With DFT-LDA, we obtain for CaGeP2 in I-42d a volume per atom of 22 Å^3/atom.

With DFT (PBEsol), we obtain for Sn2TaNb5 in P-4m2 a bulk modulus B of 179 GPa.

Calculations on V2Hg2O7 in C2/m with r2SCAN meta-GGA yield a conduction-band effective mass of 1.15 m_0.

Calculations on Bi2HgInAs2 in Pm with HSE06 hybrid DFT yield a density of states within about 0.2 eV of the Fermi energy of 0.373 states/eV per atom.

With r2SCAN meta-GGA, we obtain for PdPbF6 in R-3 (-1% biaxial strain in the (0001) plane) (remark: doubtful: two programs disagree under PBEsol) a lattice parameter along the a axis of 5.256 angstrom and a cell length c of 15.30 angstrom.

With rVV10, we obtain for SnC2N2O2 in P-1 a formation energy of -0.6 eV/atom.

With DFT (PBEsol), we obtain for SrAg2GeS4 in I222 a volume per atom of 22 Å^3/atom.

With HSE12, we obtain for Si6GeCSn4 in C2 a volume per atom of 22 Å^3/atom.

Calculations on tungstenite (tungsten disulfide) in P6_3/mmc (uniaxial strain ∥ [11-20]: +3%, transverse dimensions constant) with LC-ωPBE yield a computed E_g^dir of 5.751 eV. Measurements on unstrained WS2 (P63/mmc) find a smallest direct gap of 2.0 eV (300 K, A exciton transition energy, exciton binding not added).

Calculations on BaAgCuSi in R3m with r2SCAN meta-GGA yield a density of 6.017 g cm⁻³, a nearest-neighbor distance averaged over all atoms of 2.723 angstrom, a lattice parameter along the a axis of 4.337 angstrom, a cell length c of 17.12 angstrom and an average distance from the Ag site to its 6 nearest neighbors of 2.632 angstrom.

Calculations on PbFeMn2 in F-43m with PET-OMat-S (machine-learned potential) (remark: not the ground state) yield a volume per atom of 16 Å^3/atom.

With MACE-MPA-0 (machine-learned potential), we obtain for Rh3Lu2Ge in R-3m a volume per atom of 17 Å^3/atom.

Calculations on Pt2NaSe3 in R-3m with HSE06 hybrid DFT yield a computed energy gap of 1.5 eV.

With r2SCAN+rVV10, we obtain for Al4Se3S3 in P1 a formation energy of -1.1 eV/atom.

With r2SCAN meta-GGA, we obtain for AuIrV4 in P4/mmm a computed energy gap of 0.0 eV.

With r2SCAN meta-GGA, we obtain for SnHg2GeSb4 in I-4 (remark: without LO-TO splitting) a highest Γ-point phonon frequency of 205 cm⁻¹.

With r2SCAN meta-GGA, we obtain for Ag2Ca2SeTeF2 in P4mm a hole conductivity effective mass (directional harmonic mean) of 0.703 m_0.

With HSE06+BSE, we obtain for C in Fd-3m (-1.2% biaxial strain in the (110) plane) a refractive index at 589 nm including excitonic effects of 2.506. Experimentally, unstrained C (diamond, Fd-3m) has a refractive index of 2.4195 (at 589 nm).

Calculations on NiLaBN in P4/nmm with r2SCAN meta-GGA yield a density of states within about 0.2 eV of the Fermi energy of 0.429 states/eV per atom, a Voigt–Reuss–Hill shear modulus of 61.36 GPa, a polycrystalline Young's modulus (Hill) of 163.0 GPa, a c11 of 240.5 GPa, a c12 of 102.5 GPa and a c13 of 138.1 GPa.

With DD-r2SCANH, we obtain for KAlS2 in R-3m a computed energy gap of 4.5 eV.

Calculations on B2PAs in I-42d (-4.5% axial strain in the [110] direction) with r2SCAN meta-GGA yield a lowest zone-center optical phonon frequency (negative if imaginary) of 223.5 cm⁻¹.

With WC, we obtain for AlRuW in I4mm a bulk resistivity × MFP, basal plane of 12.84 10⁻¹⁶ Ω m² and a ρλ along the c-axis of 10.75 10⁻¹⁶ Ω m².

Calculations on Zn2MgS3 in P3m1 ((0001) biaxial strain, ε = +0.5%) with DFT (PBEsol) yield a lowest zone-center optical phonon frequency (negative if imaginary) of 60.10 cm⁻¹.

With HSE06 hybrid DFT, we obtain for ZnCsP in P6_3/mmc a volume per atom of 29 Å^3/atom.